Simulation summary

At the rev-vdW-DF2 level, BOC(CF3)(CHC(CF3)(O)) adsorbed on Ir(111) (remark: this method missed its lab check) shows a formation energy w.r.t. BH3(g), H2O(g), CH4(g), HF(g) and H2(g) of 6.12 eV.
At the r2SCAN+rVV10 level, tetrakis(dimethylamido)molybdenum adsorbed on a full inhibitor layer of bis(dimethylamino)dimethylsilane (bound by SiMe2(NMe2)2 + H* → SiC4H12N* + C2H7N; 1.8 per nm²) on a-Al2O3 slab with 7.2 surface OH per nm² (cell footprint 1.11 nm²) (remark: not checked against measurements; one patch of a glass that a learned potential made; the slab has a lower form) shows an adsorption energy for molecular (undissociated) adsorption, negative if favorable of -0.61 eV.
At the LAK + defect scattering theory level, substitutional Cl (Cl_Si) in the off-centre configuration in YSi (Cmcm, no. 63) (remark: not checked against measurements) shows a Tr(Δρ0)/(3c) (c → 0) of 39.5 μΩ cm per at.%.
According to LDA on r2SCAN+rVV10 geometries, a T-phase (P42/nmc) HfO2 (112) film with 8 layers of metal ions and vacuum on both sides (indexed to lattice parameters 3.6, 3.6 and 5.2 Å, clean slab with relaxed in-plane lattice vectors, areas of the bulk-truncated slab) (remark: not checked against measurements) has a bulk energy difference ΔE, parent phase minus monoclinic (P21/c) phase of 114.6 meV per cation.
According to PBEsol ΔSCF on r2SCAN geometries, a complex of a magnesium atom occupying a zinc lattice site and a fluorine atom occupying an oxygen lattice site (Mg_Zn–F_O) in InGaZnO4 (P2/m, no. 10) (Ga and Zn ordered in rows, charge +1, on the O site with 1 Zn at 1.98 Å and 3 In at 2.15 to 2.17 Å, atom: O with 2 Ga at 1.89 Å, 1 Mg at 1.95 Å and 1 Zn at 2.40 Å, 2.0 Å from the defect) (remark: such values missed their lab check) has an O 1s XPS chemical shift vs. the equivalent site in the defect-free crystal of 0.20 eV and a ΔEB(O 1s) relative to the perfect-crystal O site average of 0.46 eV.
At the optB88-vdW//r2SCAN+rVV10 level, the reaction HfCp(NMe2)3 → C11H22HfN3* + H* (by C-H scission; HfCp(NMe2)3 = (cyclopentadienyl)tris(dimethylamido)hafnium) at a full inhibitor layer of thiophene (bound by thiophene → C4H4S*; 2.7 per nm²), less one molecule per cell, on clean W(110) surface (cell footprint 1.48 nm²) (remark: not checked against measurements) shows a reaction energy to the adsorbed products, relative to the separated reactants of -1.81 eV.
At the PBEsol level, a Ruddlesden-Popper Sr2TiO4 supercell (4 f.u.) containing 2 La on the Sr sublattice and 2 Sc on the Ti sublattice (lowest arrangement found, stress-free, space group Pc, the ideal Ruddlesden-Popper cell's axes a ≤ b, single domain at 0 K and fixed strain) (remark: the same calculation in r2SCAN+rVV10 missed its lab check) shows an average static dielectric constant of 26.8, a zero-frequency relative permittivity along a of 30.0, a static permittivity in the b direction of 30.0 and a c-axis static κ of 20.3.
At the r2SCAN+rVV10 level, Si0.5Ge0.5(100)-2×1 with one H per dimer atom, post-replacement of 1.6 H/nm² with Cl (simulation cell with a 1.23 nm² cross-section parallel to the surface) (remark: from a provisional projection; one random arrangement of the alloy) shows an ICOHP_avg of unbroken back bonds to Ge and Si (pre-modification, surface Si that bonds to 1 added Cl) of -5.32 eV and a ⟨ICOHP⟩ after modification (intact back bonds to Ge and Si, surface Si with 1 added Cl) of -5.31 eV.
According to r2SCAN-D4//ωB97X-D3(BJ), the appearance of Cl⁺ from gaseous SiCl2Br under electron impact (co-products: SiClBr + 2 e⁻) (remark: not checked against measurements) has a thermochemical threshold Eth(0 K) of 16.17 eV.
At the PBEsol level, a copper atom occupying an aluminum lattice site (Cu_Al) in Mo3Al (Pm-3n, no. 223) (remark: not checked against measurements) shows a formation energy above that of the most favorable Cu site, at the Mo-rich extreme where the formation energy of a native defect falls to zero of 0.00 eV, a formation energy above that of the most favorable Cu site, at the Al-rich extreme where the formation energy of a native defect falls to zero of 0.42 eV and a relative formation energy of Cu (most stable site = 0) at chemical potentials midway between the two limits of 0.00 eV.
According to r²SCAN, oxygen vacancy in amorphous mixed In–Ga oxide, metal ratio In:Ga = 1:5 (site-averaged) (remark: a learned potential made the glass; not checked against measurements; the RPA puts such levels lower in energy) has a charge-state transition level (2+/0) under the CBM of -0.03 eV, a +2/0 defect level depth below the conduction band edge (positive = below EC), after any hop to a lower-energy site in each charge state of -0.28 eV and an ε(+2/0) referenced downward from E_CBM, both charge states constrained to one site of 0.10 eV.
At the PBE0-D3(BJ) level, the gas-phase reaction Li(OiPr) → LiH + Me2CO (remark: not checked against measurements) shows a ΔrH(298 K) of 197.2 kJ mol⁻¹ and an entropy of reaction at 298 K and 1 bar of 146 J/(mol K).
At the a collision-limit estimate on CCSD(T)//PBE0-D3(BJ) level, the gas-phase reaction AlHBr2 → AlHBr + Br (remark: not checked against measurements) shows a log10 of the upper-bound first-order rate constant (s⁻¹) in the high-pressure limit at 200 °C of -29.8, a log10 of the upper-bound first-order rate constant (s⁻¹) in the high-pressure limit at 300 °C of -21.7 and a log10 of the upper-bound first-order rate constant (s⁻¹) in the high-pressure limit at 400 °C of -16.0.
At the r²SCAN level, a complex of interstitial hydrogen and interstitial hydrogen (H_i–H_i) in monoclinic ZrO2 (P2_1/c, no. 14) (q = 0) (remark: such values missed their lab check, which had only other elements) shows a Zr 3d initial-state CLS (binding-energy scale, perfect-crystal reference) of one atom at a distance of 4.3 Å from the defect centre of -0.10 eV.
At the PBE0-D3(BJ)//ωB97X-D3(BJ) level, the gas-phase dissociative ionization e⁻ + Hf(NMe2) → Hf⁺ + NMe2 + 2 e⁻ (remark: not checked against measurements; an atom's spin-orbit lowering may be too small) shows a thermochemical threshold Eth(0 K) of 10.45 eV.
At the rev-vdW-DF2 level, adsorbed SiH3SiH2SiH2 on the silicon-terminated (111) surface of C54-phase TiSi2 already bearing 10.3 chlorine adatoms per square nanometer (1.36 nm² of surface per periodic cell) (remark: the surface itself rearranges; the layer rearranges into a lower form than its reference; the layer has a lower arrangement that the search missed; may include a further rebuilding of the surface) shows a net atoms-in-molecules (AIM) charge of the adsorbate of 0.16 e, a work function shift upon adsorption of -0.27 eV and a highest harmonic vibrational frequency of the adsorbate of 2173 cm^-1.
At the transition-state theory on ωB97M-V//r2SCAN+rVV10 level, the reaction [C5H13O2Si]* + Mo(cht)(CO)3 → [C5H13O2Si]Mo(cht)(CO)2* + CO (Mo(cht)(CO)3 = tricarbonyl(cycloheptatriene)molybdenum) at a full inhibitor layer of trimethoxy(propyl)silane (bound by Si(nPr)(OMe)3 + H* → SiC5H13O2* + CH4O; 2.8 per nm²) on a-SiO2 slab with 4.1 surface OH per nm² (10 Pa gas pressure, 1.45 nm² cell) (remark: not checked against measurements; an unconfirmed saddle; one patch of a glass that a learned potential made; the slab has a lower form; with estimated vibrations) shows an Ea(from adsorbed state, 250 °C) in the Arrhenius rate law of 1.56 eV, a log10 k_fwd (k_fwd in s⁻¹, adsorbed reactant) at 250 °C of -2.5, a log10 of the reverse rate constant in s⁻¹ at 250 °C of 10.0 and a base-10 logarithm of the reactive sticking coefficient, 250 °C of -15.2.
At the HISS + transition-state theory with r2SCAN prefactors level, an O vacancy holding two H in amorphous In-Ga-Zn oxide (In:Ga:Zn = 2:1:2) (mean over sites) (remark: a learned potential made the glass; not checked against measurements; a larger cell would probably lower r2SCAN's barrier at some sites) shows a decimal logarithm of the per-second rate of the lowest-barrier step from two metal-bonded H to one metal-bonded H plus a hydroxyl group at 100 °C, charge 0 of -4.9, a decimal logarithm of the per-second rate of the lowest-barrier step from two metal-bonded H to one metal-bonded H plus a hydroxyl group at 250 °C, charge 0 of 0.3 and a decimal logarithm of the per-second rate of the lowest-barrier step from two metal-bonded H to one metal-bonded H plus a hydroxyl group at 400 °C, charge 0 of 3.2.
At the scalar-relativistic LDA level, a free pair of neutral xenon and lanthanum atoms (spin-polarized (unrestricted), lowest state found) (remark: unlike r2SCAN's) shows a net unpaired electron count at an internuclear distance of 3.5 Å of 1 and a net unpaired electron count at an internuclear distance of 3.75 Å of 1.
At the r2SCAN+rVV10//rev-vdW-DF2 level, Ti(HCl)(NH)Cl3 on N/Ti-terminated TiN(100) (remark: the same calculation in rev-vdW-DF2 missed its lab check) shows an energy of formation from Ti(s), HCl(g), NH3(g) and H2(g) of -8.51 eV.
According to DD-PBE0, N_O in amorphous In-Ga-Zn-O (In:Ga:Zn = 1:1:4) (oxygen site, nearest neighbors in the defect-free cell: Ga 1.84 Å, Zn 1.99 Å, In 2.18 Å, Zn 2.25 Å) (remark: a learned potential made the glass; not checked against measurements, and a related check on crystals missed; one site in one model) has a charge-state transition level (+/-) under the CBM of 1.55 eV and a charge-state transition level (+/-) referenced to the VBM of 1.69 eV.
According to HSE06 (partly with r2SCAN force constants) + T-matrix and Boltzmann transport, As on Al's site in wurtzite AlN (P63mc) (neutral, 1e20 defects/cm³) (remark: the same calculation in r2SCAN missed its lab check) has a mean phonon-defect scattering rate at 2 THz (mass perturbation only) of 0.44 ns⁻¹, a mean phonon-defect scattering rate at 3 THz (mass perturbation only) of 3.0 ns⁻¹, a mean phonon-defect scattering rate at 4 THz (mass perturbation only) of 15 ns⁻¹, a mean phonon-defect scattering rate at 6 THz (mass perturbation only) of 170 ns⁻¹, a mean phonon-defect scattering rate at 8 THz (mass perturbation only) of 60 ns⁻¹ and a mean phonon-defect scattering rate at 12 THz (mass perturbation only) of 56 ns⁻¹.
At the PBEsol level, (Ca, Ti)-codoped w-AlN with Ca on 8.33% and Ti on 8.33% of cation sites (stress-free, Al40Ca4Ti4N48 SQS supercell, one configuration, monodomain) (remark: the same calculation in r2SCAN+rVV10 missed its lab check) shows a piezoelectric charge coefficient (d33) of 9.8 pm/V, a piezoelectric charge coefficient (d31) of -3.8 pm/V, a piezoelectric charge coefficient (d15) of -3.6 pm/V and a clamped-film piezoelectric coefficient d33,f along c of 6.56 pm/V.
At the ωB97M-V/SMD//B3LYP-D4 level, aqueous-phase Si–H bond breaking induced by HF2⁻ in the Si(GeH3)3–H cluster representing SiGe (microsolvated by 3 extra waters, 1 mol/L etchant, associative route) (remark: this method missed its lab check) shows an activation free energy at 25 °C (largest rise from the reactants or any earlier minimum) of 89.8 kJ mol⁻¹, a log10(k_Eyring/s⁻¹) per bond at 25 °C with 1 mol/L etchant of -2.9 and a log10 of the bimolecular Eyring rate constant per bond (L mol⁻¹ s⁻¹, 25 °C, dilute limit) of -2.9.